HfZrO4 (Pc), +0.5% biaxial strain in the (010) plane | DFT (PBEsol) | cell volume per atom: 11.6 Å³/atom
Ga2Sb2SeS2Te3, sheet | HSEsol (remark: doubtful: this k-mesh is coarse for a metal) | electron work function: 5.35 eV
Hg6S3Se2Te (P3m1) | Stillinger-Weber (force field) | Hill-averaged shear modulus GH: 18.97 GPa | Hill-averaged Young's modulus: 51.15 GPa | c11: 81.90 GPa | c12: 43.47 GPa | c13: 41.61 GPa | c33: 89.82 GPa
rhombohedral ordered AlP0.25As0.5Sb0.25 (R3m, #160), +0.5% uniaxial strain along [0001] | r2SCAN meta-GGA | wavenumber of the lowest-lying optical phonon at the Brillouin zone centre (negative if imaginary): 53.94 cm-1